## free-standing (001) slab of nonpolar orthorhombic (Pbcn) HfO₂ with 6 cation layers, indexed on a 4.9 × 5.7 × 5.2 Å cell, with 2 H2O taken up on each face per 28 Å² cell
r²SCAN+rVV10 results
remark: not checked against measurements
surface stress component parallel to the 4.90 Å lattice vector (positive = tensile): -0.08 N/m
surface stress τ transverse to the 4.90 Å unit-cell edge (τ > 0 tensile): 0.02 N/m
magnitude of the shear component of the surface stress along the 4.90 Å axis: 0.00 N/m